Calculated properties

| Compound | Symmetry | Theory | Result |
|---|---|---|---|
| orthorhombic GaPdCa | Pbcm | r2SCAN meta-GGA | Pd quadrupolar coupling constant C_Q (absolute value) 149 MHz; highest pure quadrupole resonance frequency of palladium 44.2 MHz; Ga-site V_zz -6.74 ×10²¹ V/m²; asymmetry parameter of the electric field gradient at Ga 0.10; Ga quadrupolar coupling constant C_Q (absolute value) 27.9 MHz; highest pure quadrupole resonance frequency of gallium 14.0 MHz |
| rhombohedral Ir2RhZr4 | R-3m | r2SCAN meta-GGA | ω_p 4.57 eV; root-mean-square Fermi velocity 4.83 ×10⁵ m/s; ρλ 12.4 ×10⁻¹⁶ Ω m²; lowest Drude plasma frequency 4.47 eV; Drude plasma energy (maximum over directions) 4.77 eV; product of bulk resistivity and mean free path (ρ_0λ) along the optimal axis 11.0 ×10⁻¹⁶ Ω m² |